Simulation summary

Formula, Symmetry, System, Theory, Remark, Result
"aqueous conversion of [NbO(O2)(OH)2(H2O)2]⁻ (distorted pentagonal bipyramidal, singlet, ligand bound by 2 O) to [NbO(O2)(OH)2(H2O)]⁻ (octahedral, singlet, ligand bound by 2 O)", -, "balanced by liquid water; ligand, in any protonation state: peroxide", LC-ωPBE-D3(BJ)/SMD//B3LYP-D4 with no outer waters, not checked against measurements, standard Gibbs free energy change at 25 °C -9.6 kJ mol⁻¹
short-circuited SrMoO3/PbZr0.5Ti0.5O3/SrMoO3 (001) capacitor with a tetragonal P4mm film and MoO2-terminated electrodes, -, "17 cation planes thick, ending in PbO, ordered alloy, cubic perovskite SrMoO3 strained to fit the film, abrupt single-domain model, planes counted from the interface that the polarization points away from", r2SCAN+rVV10, not checked against measurements, out-of-plane polar offset Δz(cation–anion) at cation plane 1 0.40 Å; out-of-plane polar offset Δz(cation–anion) at cation plane 2 0.31 Å; out-of-plane polar offset Δz(cation–anion) at cation plane 3 0.42 Å; out-of-plane polar offset Δz(cation–anion) at cation plane 4 0.32 Å; out-of-plane polar offset Δz(cation–anion) at cation plane 5 0.43 Å; out-of-plane polar offset Δz(cation–anion) at cation plane 6 0.32 Å
"Si(100)-(2×1), with one Cl on each dimer atom", -, "reacted HfCp2Me2 (split into C11H13ClHf (with Cl from the slab, with no bond to the surface) and CH3 (on Si)), coverage 0.85 per nm²", r2SCAN on r2SCAN+rVV10 geometries, other products may be lower, ΔE_vac relative to the adsorbate-free surface -0.40 eV
Ta2AlC, P63/mmc, W on Al's site, RPBE on r2SCAN geometries, not checked against measurements, dissolution energy of W with elemental bulk W and Al as reference states 1.37 eV
amorphous Al2O3 with 7.2 OH per nm², -, "reaction CF3COOH → C2O2F3* + H*, 1.11 nm² cell, gas at 10 Pa", transition-state theory on optB88-vdW//r2SCAN+rVV10, "r2SCAN+rVV10 missed its lab check on sticking probabilities; no saddle was found; one patch of a glass that a learned potential made; the product can fall back, so it assumes a further step that takes 1 s; the slab has a lower form", "base-10 logarithm of the per-site net rate in s⁻¹ at 150 °C, assuming no competing reactions 4.3; base-10 logarithm of the per-site net rate in s⁻¹ at 250 °C, assuming no competing reactions 1.3; base-10 logarithm of the per-site net rate in s⁻¹ at 350 °C, assuming no competing reactions -1.2; base-10 logarithm of the per-site net rate in s⁻¹ at 450 °C, assuming no competing reactions -3.0"
bare TiN(100) slab, -, "reaction Ru(EtCp)(dmpd) → Ru(EtCp)* + dmpd* (Ru(EtCp)(dmpd) = (2,4-dimethylpentadienyl)(ethylcyclopentadienyl)ruthenium) at a full inhibitor layer of butylphosphonic acid (bound by BuPO3H2 → PC4H10O3* + ½ H2; 5.6 per nm²), less one molecule per cell,, A = 1.78 nm², P = 10 Pa", transition-state theory on r2SCAN+rVV10, "not checked against measurements; a surface atom is drawn up, over an unknown barrier; from a constrained structure, not a true saddle; its electronic state is in doubt; with estimated vibrations", log10 of the frequency factor for reaction of the adsorbed molecule in s⁻¹ at 250 °C 13.6; log10(k/s⁻¹) from the adsorbed state at 250 °C -62.3
the gas-phase dissociative ionization e⁻ + SF2 → SF⁺ + F + 2 e⁻, -, -, B2GP-PLYP-D3(BJ)//ωB97X-D3(BJ), not checked against measurements, thermochemical threshold Eth(0 K) 13.76 eV
MoOCl2 adsorbed on the Mo (110) facet, -, -, r2SCAN+rVV10//rev-vdW-DF2, "the same calculation in rev-vdW-DF2 missed its lab check; some starts fell apart, so it may be short-lived", ΔE_ads (negative for stable adsorption) -5.24 eV; formation energy w.r.t. Mo(s) + HCl(g) + H2O(g) + H2(g) -4.28 eV
the gas-phase dissociative ionization e⁻ + SbH2(vinyl) → SbH2⁺ + C2H3 + 2 e⁻, -, -, B2GP-PLYP-D3(BJ)//ωB97X-D3(BJ), not checked against measurements, thermochemical threshold Eth(0 K) 11.34 eV
gas-phase reaction Mo(CF3)F5 → MoF5 + CF3, -, -, r2SCAN-D4//PBE0-D3(BJ), -, bond dissociation energy at 298 K (as an enthalpy) 114.8 kJ mol⁻¹
bcc W(100) after random deposition of 16.2 O atoms/nm² and subsequent annealing, -, "average of 2 samples, 161 Å² surface supercell", r2SCAN, not checked against measurements; the bare face reconstructs in this cell, k∥-conserving fraction of electron reflection 0.41; interband share of electron reflection 0.35
charge-compensated wurtzite AlN with 4.17% of the cation sites and 4.17% of the N sites vacant, -, "mechanically free, Al46N46 cell, homogeneous polarity inversion along the layered hexagonal pathway", r2SCAN+rVV10, this method missed its lab check; real films switch at far lower fields, "homogeneous-switching coercive field from the path's steepest slope, forward 26.4 MV/cm; intrinsic coercive field for backward switching, from the steepest slope of the energy path 26.4 MV/cm"
amorphous In-Ga-Zn oxide (In:Ga:Zn = 1:2:1), -, "O atom (bonded to 2 In and 1 Ga; 3.09 Å from the defect) at interstitial H (charge +1; as a hydroxyl; nearest metals Ga at 2.4 Å, In at 2.6 Å, In at 2.7 Å, In at 2.9 Å and In at 3.0 Å)", HSE06 on r2SCAN geometries, such values missed their lab check; a learned potential made the glass, ¹⁷O QCC (C_Q) 4.24 MHz
XeF2 adsorbed on bare amorphous InGaZnO4, -, "coverage 0.86 per nm², intact", ωB97M-V//r2SCAN+rVV10, "not checked against measurements; one small patch, and a learned potential made the glass; at best metastable, as a reacted form is lower in r2SCAN+rVV10", binding energy to the surface (negative if bound) -0.99 eV
wurtzite AlN co-doped with Hf on 2.08% of cation sites and C on 2.08% of anion sites, -, "stress-free, Al47HfCN47 SQS supercell, one configuration", HSE06, this method missed its lab check, computed E_gap (counting any defect levels) 5.11 eV
isolated system of one neutral nickel atom and one neutral gallium atom, -, lowest-energy spin-unrestricted solution found, scalar-relativistic r2SCAN, -, expectation value of S² at a separation of 0.6 Å 0.75; expectation value of S² at a separation of 0.7 Å 3.76; expectation value of S² at a separation of 0.8 Å 3.75; expectation value of S² at a separation of 0.9 Å 3.76; expectation value of S² at a separation of 1 Å 3.77; expectation value of S² at a separation of 1.1 Å 1.05
surface step TiBr4* + AlH3* → AlH3Br* + TiBr3* on the aluminum-terminated (110) face of Al3Ti, -, -, RPBE//rev-vdW-DF2, this method puts whole depositions too far uphill; the program warned about an electronic state, ΔE_rxn (species adsorbed separately) -0.01 eV
transition state of the gas-phase reaction Al(CH3CH(CH3)O)(CH3)2 + cyclo[OSiH2OSiH2OSiH2OSiH2] → Al(OSiH2OSiH2OSiH2OSiH2CH3)(CH3CH(CH3)O)(CH3), -, singlet path; second reactant: a molecular model of a siloxane ring of four Si; surface modeled: silica, ωB97X-D3(BJ), -, Si-C distance (forming bond) 2.14 Å; Mayer bond order of the forming Si-C bond 0.67
Al3V, #139, "chlorine displaced off-center from the aluminum lattice site, Al(4d) site in the D0_22 phase", RPBE + defect scattering theory, "not checked against measurements; only the initial slope, as a whole at.% may add far less; it's magnetic in only some functionals", Tr(Δρ0)/(3c) (c → 0) 307 μΩ cm per at.%
process SrCl(g) + e⁻ → Sr(g) + Cl⁺(g) + 2e⁻, -, -, r2SCAN-D4//ωB97X-D3(BJ), not checked against measurements, thermochemical threshold Eth(0 K) 17.64 eV
reaction Al(C2H5)3Cl* + Ti(N(CH3)2)2Cl* → Ti(N(CH3)2)2(C2H5)Cl* + Al(C2H5)2Cl* on Al-terminated γ-TiAl(110), -, -, optB88-vdW//rev-vdW-DF2, this method puts whole depositions too far uphill, ΔE_rxn (species adsorbed separately) -0.24 eV
GaAs, #216, pure shear stress on the (111) plane in the [-1-12] direction, r2SCAN, -, minimum eigenvalue of the acoustic tensor at 28% shear strain 4.9 GPa
polar orthorhombic (Pca21) ZrO2 with Ba on 3.12% of the cation sites and compensating vacancies on 1.56% of the O sites, -, "film orientation (001), biaxial strain +1%, one Zr31BaO63 SQS, switching path: uniform, polar ↔ spacer layer swap", r2SCAN+rVV10, not checked against measurements, energy barrier for polarization reversal 37.7 meV per formula unit; end-point energy difference of the switching path (final minus initial) at fixed dopant arrangement 24.2 meV per formula unit; Ps along c (ΔP/2) 45.0 μC/cm²
otherwise H-saturated Si(001)(2×1), -, "reaction GeH3* + H* → GeH2* + H2(g) (elimination from an adsorbed fragment; the group's H leaves with the other site's H) at the two atoms of one dimer (Ge-GeH3 and Ge-H), 2.36 nm² slab cell", rev-vdW-DF2//r2SCAN+rVV10, not checked against measurements; the path's product lies well above the lowest, reaction energy to the separated products 1.79 eV; reaction energy with products still adsorbed 1.74 eV; energy of desorption of the gaseous product 0.05 eV
gaseous Nb(OMe), -, name: methoxoniobium, CCSD(T)//ωB97X-D3(BJ), not checked against measurements, IP_vert 6.56 eV; adiabatic IP 6.03 eV; electron affinity at the fixed neutral geometry 0.79 eV; electron affinity (adiabatic) 0.83 eV; vertical photodetachment energy of the anion 0.85 eV
4 ML MoS2 with layer sequence (AbA)(BcB)(CaC)(AbA), -, "site order bottom to top, uppercase = anion, symmetric double-gate doping, Tel = 300 K, fixed ions, ΔV = V_vac(top) − V_vac(bottom), each extrapolated to the midplane of the outermost atoms", rev-vdW-DF2 with spin-orbit coupling, the same calculation in r2SCAN+rVV10 missed its lab check, ΔV at nh = 3×10¹³ cm⁻² -71.0 mV; ΔV at nh = 1×10¹³ cm⁻² -135.2 mV; ΔV at nh = 0.3×10¹³ cm⁻² -171.2 mV; electrostatic potential step without doping -189.1 mV; electrostatic potential step at ne = 0.3×10¹³ cm⁻² -162.9 mV; electrostatic potential step at ne = 1×10¹³ cm⁻² -112.6 mV
rutile TiO2 supercell of 16 formula units containing 1 oxygen vacancy and 2 N substituting for O, -, "most stable arrangement identified, unstressed, Cm (No. 8), ideal rutile frame with a ≤ b, mechanically clamped monodomain at 0 K", LDA, "the same calculation in r2SCAN+rVV10 missed its lab check; the cell is polar, so this may be a frozen ferroelectric's response; undoped rutile TiO2 comes out much too soft", isotropic average of the static dielectric tensor 225; a-axis static dielectric constant 156; static dielectric constant along b 156; static relative permittivity along the c axis 361
pristine anatase TiO2(101), -, "ordered monolayer of the sulfonic acid C12H26O3S (R-SO3H → RSO3* + H*, R = dodecyl, H* on a surface anion), 5.17 molecules/nm², 2 per cell", rev-vdW-DF2, not checked against measurements, grafting energy per molecule from the vapour onto the ungrafted surface (favourable when negative) -2.37 eV; reaction energy per unit area relative to the uncoated surface and gas-phase molecules (negative = favorable) -12.2 eV/nm²
"MgO(111) after surface hydroxylation, with 13.1 OH/nm² in bridging positions", -, "Ti atom (bonded to 4 Cl, and to O of the surface) of intact adsorbed TiCl4, adsorbate coverage of 1.09 per nm²", r2SCAN+rVV10, a bond of the surface opens, shortest Ti-Cl bond distance 2.31 Å; max. Ti-Cl bond distance 2.43 Å; adsorbate–substrate bond distance d(Ti–O) 1.75 Å; z − z(top heavy atom of the adsorbate-free surface) 2.1 Å
gaseous W(CO)4, -, name: tetracarbonyltungsten, ωB97M-V//ωB97X-D3(BJ), -, energy of the relaxed cation relative to the cation at the neutral geometry -0.23 eV; energy change on structural relaxation of the anion after vertical electron attachment -0.12 eV
isolated system of one neutral manganese atom and one neutral bromine atom, -, "screened-to-unscreened ratio of the internuclear potential, for the lowest state found", scalar-relativistic r2SCAN, not checked against measurements, screening function at r = 1.2 Å 0.00429; screening function at r = 1.3 Å 0.00290; screening function at r = 1.4 Å 0.00191; screening function at r = 1.5 Å 0.00118; screening function at r = 1.6 Å 0.000649; screening function at r = 1.8 Å -1.08e-05
bare Ru(0001) surface, -, "bis(ethylcyclopentadienyl)ruthenium adsorbed on a full inhibitor layer of hexafluoroacetylacetone (enol) (bound by Hhfac → C5HO2F6* + ½ H2; 2.5 per nm²), less one molecule per cell,, A = 1.57 nm², P = 10 Pa", transition-state theory on optB88-vdW//r2SCAN+rVV10, not checked against measurements; with estimated vibrations, "common logarithm of the fraction of sites occupied by the intact molecule at equilibrium at 250 °C, disregarding reactions -0.1"